Relaxed structures from a DFT study of Si on As's site next to a vacancy of Ga in GaAs (F-43m)

They can include metastable forms and reference structures, such as a clean host or a free molecule. Learned potentials proposed many of the starting structures, and made any amorphous part.

A periodic cell (As107Ga107Si, charge -3, net moment 1 μB), relaxed in HSE06:
215
Lattice="0 0 -17.0037 17.0042 0 0 0 -17.0043 0" pbc="T T T"
Ga 0.01 -16.984 -16.983
Ga 11.349 -16.992 -16.991
Ga 2.836 -14.172 -16.994
Ga 8.511 -14.163 -16.995
Ga 14.2 -14.141 -16.965
Ga 0.006 -11.332 -16.966
Ga 5.662 -11.341 -16.998
Ga 11.359 -11.325 -16.981
Ga 2.815 -8.522 -16.978
Ga 14.171 -8.502 -16.988
Ga 5.662 -5.675 -17
Ga 11.341 -5.668 -16.999
Ga 16.999 -5.678 -16.993
Ga 8.505 -2.832 -17
Ga 14.178 -2.826 -16.993
As 1.411 -15.561 -15.563
As 7.091 -15.585 -15.586
As 12.765 -15.575 -15.575
As 9.933 -12.751 -15.576
As 4.246 -12.749 -15.585
As 7.09 -9.92 -15.59
As 12.783 -9.929 -15.557
As 4.248 -7.088 -15.585
As 9.921 -7.086 -15.586
As 15.596 -7.097 -15.575
As 7.085 -4.252 -15.587
As 1.416 -4.247 -15.589
As 12.758 -4.248 -15.583
As 4.252 -1.418 -15.589
As 9.925 -1.413 -15.584
As 15.59 -1.403 -15.575
As 15.604 -12.737 -15.535
As 1.416 -9.922 -15.547
Ga 2.836 -16.993 -14.172
Ga 8.512 -16.995 -14.164
Ga 5.659 -14.171 -14.171
Ga 8.506 -11.336 -14.162
Ga 5.66 -8.519 -14.163
Ga 11.352 -8.502 -14.169
Ga 2.818 -5.678 -14.162
Ga 8.504 -5.67 -14.165
Ga 14.172 -5.681 -14.168
Ga 0.001 -2.831 -14.161
Ga 5.667 -2.834 -14.166
Ga 11.347 -2.826 -14.162
Ga 14.201 -16.965 -14.139
Ga 0.099 -14.068 -14.068
Ga 11.375 -14.141 -14.14
Ga 2.776 -11.421 -14.104
Ga 14.278 -11.241 -14.062
Ga 16.924 -8.571 -14.093
As 9.933 -15.576 -12.751
As 7.079 -12.75 -12.752
As 4.239 -9.927 -12.778
As 1.411 -7.098 -12.775
As 7.083 -7.087 -12.754
As 4.249 -4.253 -12.754
As 9.925 -4.249 -12.751
As 7.088 -1.413 -12.753
As 12.765 -1.403 -12.75
As 4.243 -15.58 -12.75
As 15.604 -15.533 -12.736
As 12.805 -12.737 -12.736
As 9.93 -9.921 -12.748
As 12.765 -7.097 -12.744
As 15.591 -4.257 -12.75
As 1.415 -1.406 -12.75
As 1.281 -12.554 -12.567
As 15.792 -10.068 -12.548
Ga 2.77 -14.096 -11.424
Ga 14.247 -8.571 -11.416
Ga 0.005 -16.966 -11.331
Ga 5.66 -16.995 -11.343
Ga 11.357 -16.984 -11.326
Ga 8.505 -14.162 -11.336
Ga 5.634 -11.336 -11.338
Ga 11.374 -11.332 -11.33
Ga 2.74 -8.599 -11.331
Ga 8.502 -8.509 -11.336
Ga 0.001 -5.703 -11.335
Ga 5.651 -5.685 -11.328
Ga 11.347 -5.678 -11.341
Ga 2.827 -2.834 -11.337
Ga 8.505 -2.833 -11.336
Ga 14.179 -2.831 -11.335
Ga 14.271 -14.068 -11.237
As 15.773 -12.555 -10.055
Si 1.336 -9.99 -10
As 4.216 -7.119 -9.955
As 7.087 -15.587 -9.921
As 12.777 -15.561 -9.925
As 1.411 -15.541 -9.925
As 4.233 -12.771 -9.93
As 9.928 -12.749 -9.921
As 7.075 -9.922 -9.923
As 12.793 -9.922 -9.92
As 9.924 -7.09 -9.919
As 15.565 -7.098 -9.925
As 1.413 -4.259 -9.923
As 7.081 -4.254 -9.923
As 12.751 -4.247 -9.919
As 4.244 -1.41 -9.92
As 9.924 -1.411 -9.921
As 15.591 -1.406 -9.921
Ga 16.916 -14.096 -8.566
Ga 14.236 -11.421 -8.56
Ga 2.735 -11.322 -8.601
Ga 0.005 -8.599 -8.596
Ga 2.811 -16.975 -8.525
Ga 14.168 -16.993 -8.5
Ga 5.655 -14.159 -8.522
Ga 11.346 -14.172 -8.5
Ga 8.5 -11.336 -8.509
Ga 5.632 -8.512 -8.513
Ga 11.361 -8.522 -8.521
Ga 2.822 -5.705 -8.514
Ga 8.497 -5.678 -8.507
Ga 14.178 -5.678 -8.518
Ga -0.001 -2.834 -8.509
Ga 5.656 -2.837 -8.508
Ga 11.335 -2.834 -8.505
Ga 8.5 0 -8.506
As 4.245 -15.582 -7.091
As 9.916 -15.588 -7.085
As 15.591 -15.58 -7.093
As 1.406 -12.771 -7.103
As 7.08 -12.752 -7.089
As 12.755 -12.749 -7.089
As 4.215 -9.952 -7.121
As 9.923 -9.918 -7.09
As 15.562 -9.927 -7.097
As 1.381 -7.119 -7.12
As 7.071 -7.095 -7.096
As 12.755 -7.088 -7.088
As 4.239 -4.264 -7.097
As 9.915 -4.255 -7.087
As 15.586 -4.253 -7.087
As 1.416 -1.41 -7.092
As 7.079 -1.42 -7.089
As 12.751 -1.418 -7.084
Ga 5.659 -16.999 -5.677
Ga 11.338 -17.001 -5.667
Ga 16.997 -16.995 -5.676
Ga 2.814 -14.159 -5.681
Ga 8.5 -14.165 -5.671
Ga 14.169 -14.171 -5.677
Ga 5.649 -11.325 -5.687
Ga 11.342 -11.341 -5.674
Ga 17.003 -11.336 -5.702
Ga 2.823 -8.512 -5.704
Ga 8.497 -8.506 -5.677
Ga 14.177 -8.519 -5.676
Ga 0.008 -5.685 -5.685
Ga 5.66 -5.675 -5.676
Ga 11.34 -5.675 -5.674
Ga 2.828 -2.837 -5.68
Ga 8.499 -2.835 -5.672
Ga 14.174 -2.834 -5.669
As 7.083 -15.587 -4.253
As 4.247 -12.753 -4.256
As 15.589 -12.75 -4.257
As 1.412 -9.922 -4.261
As 7.081 -9.923 -4.255
As 4.24 -7.095 -4.265
As 9.916 -7.088 -4.254
As 15.586 -7.087 -4.253
As 1.413 -4.254 -4.255
As 7.081 -4.255 -4.255
As 12.753 -4.252 -4.251
As 4.247 -1.42 -4.257
As 9.918 -1.418 -4.251
As 1.415 -15.588 -4.249
As 12.754 -15.585 -4.245
As 9.921 -12.753 -4.248
As 12.75 -9.92 -4.246
As 15.587 -1.413 -4.248
Ga 8.503 -17 -2.833
Ga 14.176 -16.995 -2.825
Ga 0 -14.162 -2.831
Ga 5.665 -14.165 -2.837
Ga 11.345 -14.163 -2.825
Ga 2.827 -11.336 -2.836
Ga 8.504 -11.334 -2.832
Ga 14.178 -11.336 -2.83
Ga 0 -8.509 -2.834
Ga 5.659 -8.506 -2.839
Ga 11.336 -8.505 -2.832
Ga 2.829 -5.678 -2.839
Ga 8.5 -5.671 -2.836
Ga 14.175 -5.67 -2.832
Ga 0 -2.833 -2.831
Ga 5.665 -2.835 -2.837
Ga 11.34 -2.832 -2.832
Ga 2.83 0 -2.836
As 4.251 -15.588 -1.42
As 9.924 -15.585 -1.412
As 15.589 -15.576 -1.404
As 7.088 -12.753 -1.415
As 12.764 -12.751 -1.403
As 1.415 -12.749 -1.409
As 4.246 -9.918 -1.413
As 9.927 -9.923 -1.409
As 15.592 -9.921 -1.407
As 1.417 -7.09 -1.412
As 7.082 -7.088 -1.42
As 12.754 -7.086 -1.415
As 4.249 -4.255 -1.421
As 9.919 -4.251 -1.417
As 15.589 -4.249 -1.411
As 1.415 -1.41 -1.412
As 7.086 -1.418 -1.418
As 12.756 -1.413 -1.411
Ga 5.669 -17.001 0.002
Ga 8.505 -8.505 0
Ga 2.831 -2.834 -0.001

A periodic cell (As107Ga107Si, charge -1, net moment 1 μB), relaxed in HSE06:
215
Lattice="0 0 -17.0037 17.0042 0 0 0 -17.0043 0" pbc="T T T"
Ga 8.503 -14.174 -16.999
Ga 14.187 -14.187 -16.981
Ga 5.671 -11.335 -17
Ga 11.344 -11.344 -16.999
Ga 2.832 -8.503 -16.999
Ga 8.502 -8.502 -16.999
Ga 14.174 -8.503 -16.999
Ga 5.659 -5.659 -16.995
Ga 11.335 -5.671 -17
Ga 8.503 -2.831 -16.999
Ga 2.809 -14.209 -16.914
Ga 2.805 -2.806 -16.933
Ga 14.209 -2.809 -16.912
As 1.294 -15.761 -15.836
As 15.762 -1.294 -15.835
As 7.082 -15.587 -15.585
As 12.776 -15.616 -15.579
As 9.928 -12.763 -15.584
As 15.615 -12.776 -15.579
As 4.261 -12.743 -15.58
As 1.417 -9.925 -15.586
As 7.089 -9.919 -15.582
As 12.763 -9.928 -15.584
As 4.247 -7.084 -15.581
As 9.919 -7.089 -15.582
As 15.587 -7.082 -15.585
As 1.4 -4.256 -15.555
As 12.743 -4.261 -15.58
As 7.084 -4.247 -15.581
As 4.256 -1.4 -15.555
As 9.925 -1.417 -15.586
Ga 2.758 -16.928 -14.256
Ga 0.089 -14.283 -14.281
Ga 16.927 -2.76 -14.255
Ga 14.283 -0.09 -14.282
Ga 5.664 -14.168 -14.164
Ga 11.356 -14.189 -14.177
Ga 14.189 -11.355 -14.177
Ga 2.838 -11.342 -14.163
Ga 8.509 -11.342 -14.169
Ga 0.001 -8.504 -14.173
Ga 5.667 -8.502 -14.167
Ga 11.342 -8.509 -14.169
Ga 2.824 -5.668 -14.162
Ga 8.501 -5.667 -14.167
Ga 14.168 -5.664 -14.163
Ga 5.668 -2.824 -14.162
Ga 11.342 -2.838 -14.163
Ga 8.504 -0.001 -14.173
As 4.229 -15.592 -12.777
As 9.927 -15.591 -12.756
As 15.61 -15.61 -12.813
As 1.412 -12.79 -12.793
As 12.763 -12.763 -12.759
As 9.923 -9.923 -12.751
As 15.591 -9.927 -12.756
As 4.247 -4.248 -12.752
As 15.591 -4.23 -12.776
As 1.407 -1.408 -12.805
As 12.79 -1.412 -12.793
As 7.091 -12.755 -12.749
As 4.25 -9.915 -12.746
As 1.414 -7.089 -12.746
As 7.083 -7.083 -12.748
As 12.755 -7.091 -12.749
As 9.915 -4.25 -12.746
As 7.089 -1.414 -12.746
Ga 5.65 -16.998 -11.352
Ga 2.836 -14.17 -11.351
Ga 14.2 -14.2 -11.378
Ga 0.009 -11.364 -11.362
Ga 16.998 -5.651 -11.352
Ga 2.812 -2.812 -11.368
Ga 14.17 -2.836 -11.35
Ga 0.006 -0.006 -11.371
Ga 11.364 -0.009 -11.362
Ga 8.509 -14.175 -11.337
Ga 5.67 -11.337 -11.335
Ga 11.346 -11.346 -11.341
Ga 2.832 -8.5 -11.329
Ga 8.503 -8.503 -11.336
Ga 14.175 -8.509 -11.336
Ga 5.662 -5.662 -11.334
Ga 11.337 -5.67 -11.335
Ga 8.5 -2.832 -11.329
As 1.415 -15.591 -9.933
As 7.08 -15.59 -9.927
As 12.77 -15.591 -9.937
As 4.249 -12.754 -9.921
As 9.926 -12.757 -9.919
As 15.591 -12.77 -9.937
As 1.413 -9.928 -9.927
As 7.085 -9.918 -9.916
As 12.757 -9.926 -9.918
As 4.246 -7.077 -9.911
As 9.918 -7.086 -9.916
As 15.59 -7.08 -9.926
As 1.414 -4.239 -9.93
As 7.077 -4.246 -9.911
As 12.754 -4.249 -9.921
As 4.239 -1.414 -9.93
As 9.928 -1.413 -9.927
As 15.591 -1.415 -9.933
Ga 2.827 -17.001 -8.507
Ga 0.005 -14.178 -8.51
Ga 5.669 -14.171 -8.505
Ga 11.351 -14.179 -8.512
Ga 14.179 -11.351 -8.512
Ga 2.834 -11.334 -8.505
Ga 8.506 -11.338 -8.503
Ga -0.001 -8.501 -8.506
Ga 5.666 -8.498 -8.5
Ga 11.338 -8.506 -8.503
Ga 2.825 -5.653 -8.5
Ga 8.498 -5.666 -8.5
Ga 14.171 -5.669 -8.505
Ga 5.653 -2.825 -8.5
Ga 11.334 -2.834 -8.505
Ga 17.001 -2.827 -8.507
Ga 8.501 0.001 -8.506
Ga 14.178 -0.005 -8.51
As 4.249 -15.586 -7.087
As 9.926 -15.589 -7.09
As 15.591 -15.591 -7.085
As 1.416 -12.751 -7.092
As 7.086 -12.752 -7.086
As 12.761 -12.761 -7.085
As 4.249 -9.914 -7.083
As 9.92 -9.92 -7.083
As 15.588 -9.926 -7.09
As 1.412 -7.072 -7.079
As 7.08 -7.08 -7.08
As 12.752 -7.086 -7.086
As 4.236 -4.236 -7.07
As 9.914 -4.249 -7.083
As 15.586 -4.249 -7.087
As 1.412 -1.412 -7.081
As 7.072 -1.412 -7.079
As 12.751 -1.416 -7.092
Ga 2.838 -14.159 -5.674
Ga 8.507 -14.173 -5.672
Ga 14.179 -14.179 -5.66
Ga 0.005 -11.339 -5.665
Ga 5.668 -11.333 -5.667
Ga 11.341 -11.341 -5.67
Ga 2.831 -8.495 -5.665
Ga 8.501 -8.501 -5.666
Ga 14.172 -8.507 -5.672
Ga 5.66 -5.66 -5.664
Ga 11.333 -5.668 -5.667
Ga 8.495 -2.83 -5.665
Ga 14.159 -2.838 -5.674
Ga -0.001 0.001 -5.654
Ga 11.339 -0.005 -5.665
Ga 5.652 -16.998 -5.65
Ga 16.998 -5.652 -5.65
Ga 2.818 -2.818 -5.641
As 1.424 -15.567 -4.259
As 7.088 -15.583 -4.25
As 9.922 -12.754 -4.251
As 4.256 -12.748 -4.25
As 12.754 -9.922 -4.251
As 15.583 -7.088 -4.25
As 12.748 -4.256 -4.25
As 15.568 -1.424 -4.259
As 12.759 -15.591 -4.239
As 15.591 -12.758 -4.24
As 1.42 -9.919 -4.249
As 7.084 -9.915 -4.248
As 4.243 -7.072 -4.243
As 9.915 -7.084 -4.248
As 1.394 -4.215 -4.208
As 7.072 -4.243 -4.243
As 4.215 -1.394 -4.208
As 9.919 -1.42 -4.249
Ga 2.796 -16.932 -2.758
Ga 0.035 -14.162 -2.814
Ga 5.679 -14.161 -2.828
Ga 11.337 -14.174 -2.828
Ga 2.835 -11.338 -2.826
Ga 8.507 -11.333 -2.832
Ga 14.174 -11.337 -2.828
Ga 0.001 -8.502 -2.832
Ga 5.664 -8.495 -2.83
Ga 11.333 -8.507 -2.832
Ga 2.824 -5.652 -2.82
Ga 8.495 -5.664 -2.829
Ga 14.161 -5.679 -2.828
Ga 5.652 -2.824 -2.819
Ga 11.338 -2.835 -2.826
Ga 16.932 -2.796 -2.758
Ga 8.502 -0.001 -2.832
Ga 14.163 -0.036 -2.813
Si 1.519 -1.519 -1.489
As 9.92 -15.591 -1.414
As 15.588 -15.587 -1.434
As 4.268 -15.539 -1.395
As 1.45 -12.757 -1.395
As 12.765 -12.765 -1.415
As 7.095 -12.745 -1.414
As 4.254 -9.915 -1.415
As 9.923 -9.923 -1.413
As 15.591 -9.92 -1.414
As 1.414 -7.085 -1.413
As 7.08 -7.079 -1.411
As 12.745 -7.095 -1.414
As 9.916 -4.254 -1.414
As 15.539 -4.268 -1.395
As 4.229 -4.229 -1.396
As 12.758 -1.451 -1.394
As 7.084 -1.414 -1.413
Ga 0.003 -11.35 -0.004
Ga 0.001 -5.656 0.001
Ga 5.656 -0.001 0
Ga 11.35 -0.003 -0.004

A periodic cell (As107Ga107Si), relaxed in HSE06:
215
Lattice="0 0 -17.0037 17.0042 0 0 0 -17.0043 0" pbc="T T T"
Ga 5.66 -17 -16.985
Ga 2.84 -8.511 -16.994
Ga 0.036 -5.697 -16.974
Ga 14.232 -2.767 -17.001
Ga 2.491 -2.522 -16.862
As 15.864 -1.356 -15.811
As 1.502 -15.745 -15.718
As 7.089 -15.584 -15.582
As 12.792 -15.6 -15.622
As 9.932 -12.763 -15.592
As 15.6 -12.789 -15.627
As 4.265 -12.74 -15.573
As 1.417 -9.927 -15.588
As 7.096 -9.914 -15.588
As 12.76 -9.936 -15.593
As 4.25 -7.083 -15.584
As 9.935 -7.073 -15.594
As 15.582 -7.091 -15.583
As 7.08 -4.25 -15.59
As 12.796 -4.22 -15.604
As 9.922 -1.417 -15.593
As 1.413 -4.287 -15.533
As 4.283 -1.424 -15.549
Ga 0.003 -14.277 -14.282
Ga 14.298 -0.023 -14.31
Ga 5.683 -14.163 -14.162
Ga 11.364 -14.189 -14.19
Ga 14.188 -11.366 -14.192
Ga 2.837 -11.337 -14.167
Ga 8.517 -11.338 -14.174
Ga 0.004 -8.51 -14.171
Ga 5.675 -8.501 -14.172
Ga 11.343 -8.508 -14.179
Ga 8.505 -5.668 -14.178
Ga 14.173 -5.66 -14.17
Ga 11.354 -2.83 -14.183
Ga 16.986 -2.841 -14.192
Ga 8.507 -0.004 -14.172
Ga 2.847 -5.691 -14.145
Ga 5.688 -2.849 -14.15
Ga 2.905 -0.003 -14.14
As 9.934 -15.591 -12.765
As 15.614 -15.623 -12.79
As 1.419 -12.825 -12.827
As 12.764 -12.765 -12.767
As 9.926 -9.919 -12.755
As 15.59 -9.938 -12.769
As 7.089 -7.082 -12.751
As 12.755 -7.086 -12.761
As 9.926 -4.245 -12.764
As 1.433 -1.429 -12.773
As 12.821 -1.407 -12.828
As 4.276 -15.569 -12.725
As 7.099 -12.747 -12.748
As 4.252 -9.916 -12.749
As 1.414 -7.097 -12.741
As 4.258 -4.258 -12.74
As 15.577 -4.239 -12.749
As 7.097 -1.417 -12.743
Ga 14.186 -14.192 -11.369
Ga 0.007 -11.386 -11.386
Ga 0.024 -0.02 -11.352
Ga 11.371 -0.009 -11.376
Ga 2.836 -14.166 -11.333
Ga 8.516 -14.175 -11.337
Ga 5.671 -11.335 -11.332
Ga 11.345 -11.344 -11.345
Ga 2.834 -8.506 -11.324
Ga 8.504 -8.503 -11.335
Ga 14.173 -8.513 -11.35
Ga 0 -5.663 -11.343
Ga 5.674 -5.668 -11.324
Ga 11.331 -5.67 -11.343
Ga 2.837 -2.832 -11.337
Ga 8.513 -2.833 -11.33
Ga 14.159 -2.828 -11.342
Ga 5.684 -0.003 -11.323
As 1.417 -15.59 -9.926
As 7.097 -15.586 -9.909
As 12.763 -15.594 -9.939
As 9.925 -12.753 -9.92
As 15.59 -12.771 -9.941
As 4.249 -12.748 -9.911
As 1.413 -9.952 -9.944
As 7.083 -9.914 -9.913
As 12.754 -9.922 -9.926
As 4.249 -7.079 -9.906
As 9.914 -7.081 -9.917
As 15.583 -7.087 -9.93
As 1.418 -4.251 -9.921
As 7.087 -4.242 -9.908
As 12.738 -4.244 -9.922
As 4.255 -1.417 -9.916
As 9.927 -1.406 -9.923
As 15.588 -1.416 -9.93
Ga 2.836 -16.999 -8.507
Ga 0 -14.175 -8.508
Ga 5.669 -14.174 -8.496
Ga 11.341 -14.179 -8.512
Ga 2.831 -11.333 -8.493
Ga 8.501 -11.337 -8.502
Ga 14.171 -11.349 -8.518
Ga 5.665 -8.496 -8.49
Ga 11.331 -8.505 -8.507
Ga 16.996 -8.525 -8.527
Ga 2.835 -5.652 -8.49
Ga 8.496 -5.665 -8.492
Ga 14.155 -5.674 -8.517
Ga 5.667 -2.827 -8.484
Ga 11.317 -2.835 -8.497
Ga 17.001 -2.834 -8.515
Ga 8.491 -0.003 -8.472
Ga 14.175 0.001 -8.512
As 4.24 -15.587 -7.076
As 9.93 -15.591 -7.076
As 15.576 -15.581 -7.09
As 1.409 -12.753 -7.086
As 7.082 -12.751 -7.081
As 12.75 -12.757 -7.093
As 4.245 -9.909 -7.072
As 9.911 -9.914 -7.084
As 15.582 -9.929 -7.093
As 1.42 -7.106 -7.104
As 7.072 -7.071 -7.07
As 12.738 -7.081 -7.087
As 15.58 -4.255 -7.101
As 4.239 -4.226 -7.058
As 9.892 -4.236 -7.066
As 1.411 -1.414 -7.099
As 12.743 -1.408 -7.095
As 7.03 -1.396 -7.03
Ga 0.021 -16.981 -5.693
Ga 2.832 -14.164 -5.667
Ga 8.494 -14.179 -5.668
Ga 14.166 -14.163 -5.662
Ga 5.666 -11.331 -5.66
Ga 11.326 -11.342 -5.673
Ga 16.998 -11.341 -5.663
Ga 8.493 -8.495 -5.663
Ga 14.153 -8.514 -5.682
Ga 11.315 -5.665 -5.666
Ga 16.98 -5.707 -5.708
Ga 14.145 -2.846 -5.697
Ga 2.832 -8.49 -5.644
Ga 5.658 -5.648 -5.645
Ga 2.842 -2.77 -5.642
Ga 8.463 -2.821 -5.639
Ga 5.56 -0.005 -5.57
Ga 11.347 0.001 -5.645
As 1.376 -15.543 -4.259
As 12.732 -9.914 -4.253
As 15.582 -7.106 -4.261
As 1.447 -4.291 -4.292
As 12.746 -4.251 -4.252
As 15.554 -1.368 -4.283
As 7.073 -15.597 -4.246
As 12.779 -15.593 -4.231
As 4.247 -12.751 -4.249
As 9.913 -12.759 -4.25
As 15.569 -12.74 -4.243
As 1.416 -9.925 -4.248
As 7.078 -9.908 -4.241
As 4.235 -7.053 -4.221
As 9.889 -7.064 -4.239
As 7.02 -4.206 -4.206
As 9.913 -1.413 -4.242
As 4.044 -1.326 -4.069
Ga 16.735 -3.1 -3.122
Ga 14.15 -5.699 -2.855
Ga 14.223 -16.947 -2.755
Ga 5.659 -14.18 -2.842
Ga 11.342 -14.173 -2.835
Ga 16.936 -14.193 -2.815
Ga 2.828 -11.345 -2.822
Ga 8.497 -11.336 -2.832
Ga 14.15 -11.331 -2.836
Ga 5.662 -8.484 -2.822
Ga 11.312 -8.495 -2.838
Ga 17.001 -8.517 -2.833
Ga 2.842 -5.634 -2.759
Ga 8.462 -5.639 -2.821
Ga 5.549 -2.794 -2.79
Ga 11.336 -2.826 -2.828
Ga 8.489 -0.004 -2.82
Ga 2.444 -16.918 -2.526
As 4.24 -15.597 -1.413
As 9.922 -15.591 -1.419
As 1.417 -12.779 -1.426
As 7.079 -12.762 -1.417
As 12.784 -12.788 -1.417
As 4.252 -9.92 -1.416
As 9.908 -9.915 -1.409
As 15.586 -9.93 -1.417
As 1.416 -7.103 -1.414
As 12.746 -7.093 -1.413
As 7.026 -7.026 -1.395
As 15.58 -4.29 -1.388
As 9.914 -4.24 -1.415
As 7.059 -1.415 -1.413
As 12.77 -1.412 -1.426
As 15.808 -15.766 -1.314
As 4.05 -4.064 -1.313
Si 0.887 -0.476 -0.347
Ga 14.261 -14.264 -0.069
Ga 2.881 -14.16 0
Ga 8.506 -14.175 -0.002
Ga 0.018 -11.353 -0.013
Ga 11.35 -11.355 -0.012
Ga 5.677 -11.332 0
Ga 8.483 -8.465 -0.005
Ga 14.175 -8.512 0
Ga 5.561 -5.567 -0.003
Ga 11.353 -5.641 -0.003
Ga 8.49 -2.823 -0.002
Ga 11.346 -0.006 -0.006
